First-principles data

r2SCAN meta-GGA predicts that O in the Σ5 (001) twist grain boundary of FCC Al (solute coverage of one atom per 0.80 nm²) (remark: not checked against measurements) has a free-surface segregation energy from an interstitial site in bulk Al (negative if bound) (solute left where the cleavage finds it) of -0.02 eV.